First-principles data

When the cubic sodium fluoride (100)/cubic cadmium telluride (100) interface is calculated with r2SCAN+rVV10 with HSE06 band edges, the valence offset (film less substrate) is -4.54 eV and the conduction offset (film less substrate) is 3.00 eV.

We ran r2SCAN+rVV10 with HSE06 band edges on the cubic barium stannate (100)/tetragonal thorium oxytelluride (001) interface, lattice match 2 and found that its valence offset (film less substrate) is -1.09 eV and its conduction offset (film less substrate) is 0.952 eV.